## gaseous Ge(NH2)2, name: diamidogermanium
binary-encounter-Bethe (BEB) theory on Hartree-Fock orbitals with an ωB97M-V threshold results
remark: not checked against measurements; its ionization threshold is unsure
total electron impact ionisation cross-section at 70 eV: 8.67 Å²
total electron impact ionisation cross-section at 100 eV: 8.32 Å²
total electron impact ionisation cross-section at 200 eV: 6.48 Å²
total electron impact ionisation cross-section at 500 eV: 3.75 Å²
total electron impact ionisation cross-section at 1000 eV: 2.26 Å²

## gaseous GeCl3(acac), name: (acetylacetonato)trichlorogermane
binary-encounter-Bethe (BEB) theory on Hartree-Fock orbitals with an ωB97M-V threshold results
remark: not checked against measurements
total electron impact ionisation cross-section at 70 eV: 24.5 Å²
total electron impact ionisation cross-section at 100 eV: 24.1 Å²
total electron impact ionisation cross-section at 200 eV: 19.4 Å²
total electron impact ionisation cross-section at 500 eV: 11.4 Å²
total electron impact ionisation cross-section at 1000 eV: 6.94 Å²